Computed values

Within optPBE-vdW, ordered Zr4Hf0.5Ti0.5Ga in I4/mmm (remark: doubtful: it includes the strain energy of another functional's geometry) is found to have a formation energy referenced to the P4/mmm phases of Zr4TiGa and Zr4HfGa of 1.694 meV/atom.